DFT results

Cd2PbS3 (I4/mmm), on the lattice of Cd2HgS3
functional: DFT-PBEsol
density of states within about 0.2 eV of the Fermi energy: 0.104 states/eV per atom

Ag2CuSn (Fm-3m)
functional: PBEsol+SOC
density of states within about 0.2 eV of the Fermi energy: 0.224 states/eV per atom
average electron speed at the Fermi level: 11.52 10⁵ m/s

Co4PtNi3 (C2/m), -1.5% biaxial strain in the (100) plane
functional: DFT-r2SCAN
density of states within about 0.2 eV of the Fermi energy: 1.025 states/eV per atom
spin polarisation near the Fermi level: -70.50 %
maximum site-projected spin moment: 1.943 Bohr magnetons

ordered MnHgS0.5Te1.5 (R3m)
functional: DFT-r2SCAN
remark: not the ground state
density of states within about 0.2 eV of the Fermi energy: 0.060 states/eV per atom
spin polarisation near the Fermi level: 52.19 %
maximum site-projected spin moment: 4.411 Bohr magnetons

PdAl (Cmcm), on the lattice of AuAl
functional: DFT-r2SCAN
density of states within about 0.2 eV of the Fermi energy: 0.390 states/eV per atom
average electron speed at the Fermi level: 8.268 10⁵ m/s

Cd3SnSSe3 (Cm)
functional: TM
density of states within about 0.2 eV of the Fermi energy: 0.083 states/eV per atom

BaPtSi3 (I4mm), -4.5% biaxial strain in the (001) plane
functional: revTPSS
density of states within about 0.2 eV of the Fermi energy: 0.273 states/eV per atom
strain energy: 50.83 meV atom⁻¹
direction-averaged in-plane stress σip (positive for tension): -9.772 GPa

TaV2Si6 (C222)
functional: SG4
density of states within about 0.2 eV of the Fermi energy: 0.491 states/eV per atom